{"formula": "half-Heusler ZrCoBi", "case": "+1.5% uniaxial strain along [110], other dimensions held", "xc": "r2SCAN", "energy difference ΔE with respect to the unstrained lattice [meV/atom]": 2.850, "σ_uniaxial (tensile > 0) [GPa]": 3.141}
{"formula": "layered α-LiAlO2", "case": "+2.4% biaxial strain in the (0001) plane", "xc": "PET-MAD-S 1.6 (machine-learned potential)", "energy difference ΔE with respect to the unstrained lattice [meV/atom]": 13.70, "mean in-plane stress σ∥ (positive = tensile) [GPa]": 10.97}
{"formula": "Co6Pd", "sg": "C2/m, monoclinic", "case": "-2.4% biaxial strain in the (001) plane", "xc": "PET-OMat-S (machine-learned potential)", "energy difference ΔE with respect to the unstrained lattice [meV/atom]": 11.51, "mean in-plane stress σ∥ (positive = tensile) [GPa]": -6.835}
{"formula": "cubic BaZrO3", "case": "+0.8% biaxial strain in the (110) plane", "xc": "CHGNet 0.3.0 (machine-learned potential)", "energy difference ΔE with respect to the unstrained lattice [meV/atom]": 1.532, "mean in-plane stress σ∥ (positive = tensile) [GPa]": 1.964}
{"formula": "CuPt-ordered In0.5Ga0.5Sb", "case": "+1% uniaxial strain along [0001]", "xc": "PBE", "energy difference ΔE with respect to the unstrained lattice [meV/atom]": 0.717, "σ_uniaxial (tensile > 0) [GPa]": 0.721}
{"formula": "B1 PbS", "case": "+2.4% uniaxial strain along [111]", "xc": "PBEsol", "energy difference ΔE with respect to the unstrained lattice [meV/atom]": 2.378, "σ_uniaxial (tensile > 0) [GPa]": 1.256}
{"formula": "tetragonal perovskite PbTiO3", "case": "-1% biaxial strain in the (001) plane", "xc": "PBE", "energy difference ΔE with respect to the unstrained lattice [meV/atom]": 1.439, "mean in-plane stress σ∥ (positive = tensile) [GPa]": -1.660}
{"formula": "ordered Ba0.5Sr0.5TiO3", "sg": "I4mm, tetragonal", "case": "+2.4% biaxial strain in the (001) plane", "xc": "MACE-MPA-0 (machine-learned potential)", "energy difference ΔE with respect to the unstrained lattice [meV/atom]": 12.40, "mean in-plane stress σ∥ (positive = tensile) [GPa]": 6.326}
{"formula": "Ba3ZrTi2O9", "sg": "Amm2", "case": "+1% biaxial strain in the (001) plane", "xc": "PBEsol", "energy difference ΔE with respect to the unstrained lattice [meV/atom]": 2.810, "mean in-plane stress σ∥ (positive = tensile) [GPa]": 3.352}
{"formula": "PbSi9", "sg": "I-4, tetragonal", "case": "+5.4% shear strain between [110] and [001]", "xc": "GFN1-xTB (tight binding)", "energy difference ΔE with respect to the unstrained lattice [meV/atom]": 10.70, "shear stress τ [GPa]": 2.699}
{"formula": "ordered In0.5Ga0.5N", "sg": "Cm, monoclinic", "case": "+1.6% uniaxial strain along [100], other dimensions held", "xc": "PET-OMat-S (machine-learned potential)", "energy difference ΔE with respect to the unstrained lattice [meV/atom]": 2.567, "σ_uniaxial (tensile > 0) [GPa]": 3.694}
{"formula": "GeSi2O6", "sg": "C222, orthorhombic", "case": "-1% uniaxial strain along [100]", "xc": "rigid-ion Morse (force field)", "energy difference ΔE with respect to the unstrained lattice [meV/atom]": 0.557, "σ_uniaxial (tensile > 0) [GPa]": -1.193}
{"formula": "hexagonal ZnS", "case": "+2% biaxial strain in the (0001) plane", "xc": "SevenNet-0 (machine-learned potential)", "energy difference ΔE with respect to the unstrained lattice [meV/atom]": 6.716, "mean in-plane stress σ∥ (positive = tensile) [GPa]": 2.583}
{"formula": "AlBiO3", "sg": "R-3, rhombohedral", "case": "+2.4% biaxial strain in the (0001) plane, other dimensions held", "xc": "PBE+D3(BJ)", "energy difference ΔE with respect to the unstrained lattice [meV/atom]": 12.93, "mean in-plane stress σ∥ (positive = tensile) [GPa]": 5.964}
{"formula": "ordered InAs0.8Sb0.2", "sg": "I-4m2, tetragonal", "case": "+0.75% shear strain between [100] and [001]", "xc": "GFN1-xTB (tight binding)", "energy difference ΔE with respect to the unstrained lattice [meV/atom]": -6.282, "shear stress τ [GPa]": -0.062}
{"formula": "ordered Hf0.25Ti0.75N", "sg": "Cmmm, orthorhombic", "case": "+0.75% shear strain between [100] and [010]", "xc": "PET-OMat-S (machine-learned potential)", "energy difference ΔE with respect to the unstrained lattice [meV/atom]": 0.202, "shear stress τ [GPa]": 0.894}
{"formula": "ordered Ge0.25Si0.75O2", "sg": "P3, trigonal", "case": "+2% biaxial strain in the (10-10) plane, other dimensions held", "xc": "rigid-ion Morse (force field)", "energy difference ΔE with respect to the unstrained lattice [meV/atom]": 9.089, "mean in-plane stress σ∥ (positive = tensile) [GPa]": 3.979}
{"formula": "Sc2InN3", "sg": "P-3m1, trigonal", "case": "+2% uniaxial strain along [0001]", "xc": "CHGNet 0.3.0+D3(BJ) (machine-learned potential)", "energy difference ΔE with respect to the unstrained lattice [meV/atom]": 2.110, "σ_uniaxial (tensile > 0) [GPa]": 2.931}
{"formula": "ZrV4N5", "sg": "Immm, orthorhombic", "case": "+1.2% uniaxial strain along [100]", "xc": "r2SCAN", "remark": "doubtful", "energy difference ΔE with respect to the unstrained lattice [meV/atom]": 1.628}
{"formula": "ordered Cd0.25Hg0.25Mg0.5Se", "sg": "Pmm2, orthorhombic", "case": "+4.5% shear strain between [010] and [100]", "xc": "RPBE", "energy difference ΔE with respect to the unstrained lattice [meV/atom]": 1.745, "shear stress τ [GPa]": 0.421}
{"formula": "BaB6", "sg": "Pm-3m, cubic", "case": "-2.4% biaxial strain in the (110) plane", "xc": "PBE+D3(BJ)", "energy difference ΔE with respect to the unstrained lattice [meV/atom]": 15.09, "mean in-plane stress σ∥ (positive = tensile) [GPa]": -9.587}
{"formula": "NiCu", "sg": "C2/m, monoclinic", "case": "+2.4% uniaxial strain along [010], other dimensions held", "xc": "CHGNet 0.3.0 (machine-learned potential)", "energy difference ΔE with respect to the unstrained lattice [meV/atom]": 4.637, "σ_uniaxial (tensile > 0) [GPa]": 5.373}
{"formula": "VWS2Se2", "case": "freestanding sheet, +4% uniaxial strain in its plane, at right angles to a shortest lattice vector, other dimensions held", "xc": "PET-MAD-S 1.6 (machine-learned potential)", "energy difference ΔE with respect to the unstrained lattice [meV/atom]": 15.35, "2D uniaxial stress σ (positive in tension) [N/m]": 3.901}
{"formula": "NbMo", "sg": "Cmmm", "case": "-1.5% biaxial strain in the (100) plane", "xc": "PET-OMat-S (machine-learned potential)", "energy difference ΔE with respect to the unstrained lattice [meV/atom]": 8.526, "mean in-plane stress σ∥ (positive = tensile) [GPa]": -5.490}